According to r²SCAN, W2O3(PO4)2 (P21/m) has an average volume per atom of 12.9 Å3/atom.